We ran MACE-MPA-0 (machine-learned potential) on Ta2In3 in P4/m and found that its softest optical mode frequency at q = 0 (negative if unstable) is 54.14 cm-1.
When GaAlHf6P in P-6, no. 174 is calculated with MACE-MPA-0 (machine-learned potential), the softest optical mode frequency at q = 0 (negative if unstable) is 70.64 cm-1.
When AlSn2MgCa in I-4m2, no. 119 is calculated with MACE-MPA-0 (machine-learned potential), the ΔHf is -0.26 eV/atom.
We ran PBEsol on HfGeO4 in P-4m2, no. 115 (remark: without LO-TO splitting) and found that its highest Γ-point phonon frequency is 734 cm-1.